Computed values

LaCuNiGe2 (space group P4/nmm) by DFT-r2SCAN -> formation energy per atom -0.67 eV atom⁻¹